Simulation summary

Calculations on Zr₃Si₃N₈ in P6̄ with DFT-PBEsol (remark: doubtful) yield a hole mass (harmonic mean over directions) of 3.415 m_e. Calculations on Hf4CN in I-4m2 (-2.25% biaxial strain in the (001) plane) with DFT-PBEsol yield a volume of 15.2 Å³ per atom.